First-principles data

r2SCAN run on c-Si, pair made of nitrogen in an interstitial position and substitutional bismuth, net spin 1 μB at charge +1 and 0 μB at charge 0 (remark: such values missed their lab check) finished: reorganisation energy λ for q = +1, starting at the q = 0 equilibrium geometry = 0.23 eV, SHR in charge state +1, from the geometry of charge state 0 = 24, effective vibrational quantum ħΩ at charge +1 along the generalized coordinate Q between charge states +1 and 0 = 10 meV, reorganisation energy λ for q = 0, starting at the q = +1 equilibrium geometry = 0.33 eV, SHR in charge state 0, from the geometry of charge state +1 = 17, effective vibrational quantum ħΩ at charge 0 along the generalized coordinate Q between charge states +1 and 0 = 19 meV
HSE06 run on monoclinic HfO2 [P21/c], Ti on Hf's site next to interstitial H, net spin 1 μB at charge 0 and 0 μB at charge -1, in a metastable form at charge 0 (remark: one charge is never the lowest (negative U); a lower electronic state was found; such values missed their lab check) finished: reorganisation energy λ for q = 0, starting at the q = -1 equilibrium geometry = 3.23 eV, reorganisation energy λ for q = -1, starting at the q = 0 equilibrium geometry = 2.35 eV
HISS run on monoclinic InGaZnO₄ [#10], pair made of fluorine in an interstitial position and gallium-site aluminum, with its cations ordered, net spin 3 μB at charge +2 and 2 μB at charge +1 (remark: the same atoms are lower as another defect; from an extrapolated curve; such values missed their lab check) finished: reorganisation energy λ for q = +2, starting at the q = +1 equilibrium geometry = 1.29 eV, SHR in charge state +2, from the geometry of charge state +1 = 45
HSE06 run on rutile GeO₂ [#136], germanium-site cobalt, net spin 2 μB at charge -1 and 3 μB at charge -2, in a metastable form at charge -1 (remark: a lower electronic state was found; such values missed their lab check) finished: reorganisation energy λ for q = -1, starting at the q = -2 equilibrium geometry = 1.08 eV, SHR in charge state -1, from the geometry of charge state -2 = 15, effective vibrational quantum ħΩ at charge -1 along the generalized coordinate Q between charge states -1 and -2 = 68 meV, reorganisation energy λ for q = -2, starting at the q = -1 equilibrium geometry = 1.15 eV, SHR in charge state -2, from the geometry of charge state -1 = 16, effective vibrational quantum ħΩ at charge -2 along the generalized coordinate Q between charge states -1 and -2 = 65 meV
HISS run on wurtzite GaN [#186], pair made of a gallium vacancy and nitrogen-site sulfur, net spin 2 μB at charge 0 and 1 μB at charge -1 (remark: such values missed their lab check) finished: reorganisation energy λ for q = 0, starting at the q = -1 equilibrium geometry = 0.68 eV, SHR in charge state 0, from the geometry of charge state -1 = 15, effective vibrational quantum ħΩ at charge 0 along the generalized coordinate Q between charge states 0 and -1 = 40 meV, reorganisation energy λ for q = -1, starting at the q = 0 equilibrium geometry = 0.72 eV, SHR in charge state -1, from the geometry of charge state 0 = 15, effective vibrational quantum ħΩ at charge -1 along the generalized coordinate Q between charge states 0 and -1 = 43 meV
HISS run on zincblende SiC, carbon-site fluorine, net spin 0 μB at charge +3 and 1 μB at charge +2 (remark: such values missed their lab check) finished: reorganisation energy λ for q = +3, starting at the q = +2 equilibrium geometry = 0.21 eV, SHR in charge state +3, from the geometry of charge state +2 = 2.9, effective vibrational quantum ħΩ at charge +3 along the generalized coordinate Q between charge states +3 and +2 = 57 meV, reorganisation energy λ for q = +2, starting at the q = +3 equilibrium geometry = 0.18 eV, SHR in charge state +2, from the geometry of charge state +3 = 2.6, effective vibrational quantum ħΩ at charge +2 along the generalized coordinate Q between charge states +3 and +2 = 52 meV
DD-r2SCAN run on α-quartz SiO₂ [#154], pair made of silicon-site tin and oxygen-site fluorine, net spin 1 μB at charge 0 and 0 μB at charge -1, in a metastable form at charge 0 (remark: it has rearranged away from the named sites; such values missed their lab check) finished: reorganisation energy λ for q = 0, starting at the q = -1 equilibrium geometry = 1.43 eV, reorganisation energy λ for q = -1, starting at the q = 0 equilibrium geometry = 1.67 eV
r2SCAN run on alpha-Al2O3 [R-3c], Zn on Al's site next to interstitial H, net spin 1 μB at charge -1 and 0 μB at charge -2 (remark: one charge is never the lowest (negative U); the pair isn't bound at some charges; such values missed their lab check) finished: reorganisation energy λ for q = -1, starting at the q = -2 equilibrium geometry = 1.87 eV, SHR in charge state -1, from the geometry of charge state -2 = 37, effective vibrational quantum ħΩ at charge -1 along the generalized coordinate Q between charge states -1 and -2 = 44 meV, reorganisation energy λ for q = -2, starting at the q = -1 equilibrium geometry = 2.01 eV, SHR in charge state -2, from the geometry of charge state -1 = 35, effective vibrational quantum ħΩ at charge -2 along the generalized coordinate Q between charge states -1 and -2 = 51 meV
HSE06 run on zincblende GaAs, gallium-site copper, net spin 2 μB at charge 0 and 1 μB at charge -1 (remark: such values missed their lab check) finished: reorganisation energy λ for q = 0, starting at the q = -1 equilibrium geometry = 0.07 eV, SHR in charge state 0, from the geometry of charge state -1 = 4.7, effective vibrational quantum ħΩ at charge 0 along the generalized coordinate Q between charge states 0 and -1 = 12 meV, reorganisation energy λ for q = -1, starting at the q = 0 equilibrium geometry = 0.08 eV, SHR in charge state -1, from the geometry of charge state 0 = 5.4, effective vibrational quantum ħΩ at charge -1 along the generalized coordinate Q between charge states 0 and -1 = 13 meV
DD-r2SCAN run on m-ZrO₂, oxygen-site carbon, on the O site with 3 Zr neighbours at a mean 2.09 Å, net spin 2 μB at charge +2 and 1 μB at charge +1, in a metastable form at charge +2 (remark: one charge is never the lowest (negative U); such values missed their lab check) finished: reorganisation energy λ for q = +2, starting at the q = +1 equilibrium geometry = 1.03 eV, SHR in charge state +2, from the geometry of charge state +1 = 23, effective vibrational quantum ħΩ at charge +2 along the generalized coordinate Q between charge states +2 and +1 = 38 meV, reorganisation energy λ for q = +1, starting at the q = +2 equilibrium geometry = 0.98 eV, SHR in charge state +1, from the geometry of charge state +2 = 22, effective vibrational quantum ħΩ at charge +1 along the generalized coordinate Q between charge states +2 and +1 = 38 meV
HISS run on anatase TiO₂, titanium-site cobalt, net spin 3 μB at charge +2 and 2 μB at charge +1, in a metastable form at charge +2 (remark: the same atoms are lower as another defect; such values missed their lab check) finished: reorganisation energy λ for q = +2, starting at the q = +1 equilibrium geometry = 1.25 eV, SHR in charge state +2, from the geometry of charge state +1 = 29, effective vibrational quantum ħΩ at charge +2 along the generalized coordinate Q between charge states +2 and +1 = 38 meV, reorganisation energy λ for q = +1, starting at the q = +2 equilibrium geometry = 1.25 eV, SHR in charge state +1, from the geometry of charge state +2 = 27, effective vibrational quantum ħΩ at charge +1 along the generalized coordinate Q between charge states +2 and +1 = 41 meV
DD-r2SCAN run on β-Si₃N₄ [#176], pair made of silicon-site germanium and silicon-site germanium, net spin 0 μB at charge 0 and 1 μB at charge -1 (remark: one charge is never the lowest (negative U); the pair isn't bound at some charges; from an extrapolated curve; such values missed their lab check) finished: reorganisation energy λ for q = -1, starting at the q = 0 equilibrium geometry = 1.60 eV, SHR in charge state -1, from the geometry of charge state 0 = 35